Computed values

gallium mononitride (GaN), (S_N–Mn_Ga) defect complex, charge 0, Cs symmetry, local vibrational mode: the 3rd highest of 3, mainly a stretch of Mn-S, in a phonon gap by r2SCAN (remark: its lab check passed, but had no case like this) -> Δω_harm (³²S → ³⁴S, defect S atom) -8.3 1/cm
4H-SiC (P63mc), S on Si's site, 4H polytype, charge +2, C3v symmetry, local vibrational mode: the highest of 3, mostly of atoms other than the defect's S, in a phonon gap by r2SCAN (remark: its lab check passed, but had no case like this) -> ¹²C→¹³C isotope shift of the harmonic frequency for one C atom 1.80 Å from the defect's S -4.2 1/cm
zinc-blende GaAs (F-43m), Mg on Ga's site next to O on As's site, charge 0, Cs symmetry, local vibrational mode: the 4th highest of 4 by r2SCAN (remark: may lie within the host's longitudinal optical band) -> ν_harm(¹⁸O) − ν_harm(¹⁶O) for isotopic substitution of the defect O -0.9 1/cm
indium monophosphide (InP), (O_P–C_P) defect complex, charge 0, Cs symmetry, local vibrational mode: the 6th highest of 6, in a phonon gap by r2SCAN (remark: its lab check passed, but had no case like this; the structure may be metastable in r2SCAN) -> ν_harm(¹⁸O) − ν_harm(¹⁶O) for isotopic substitution of the defect O -9.9 1/cm
o-hafnium(IV) oxide (Pca2_1), (H_i–Ti_Hf) defect complex, charge -2, C1 symmetry, local vibrational mode: the 3rd highest of 3 by r2SCAN -> H→D isotope shift of the defect's harmonic vibrational frequency -270.3 1/cm, H/D wavenumber ratio in the harmonic approximation on deuteration of the defect 1.321